{"formula": "barium monoferrite (BaFe2S4)", "sg": "I4/m", "case": "+2.4% biaxial strain in the (001) plane, other dimensions held", "xc": "AM05", "computed smallest direct gap [eV]": 0.710}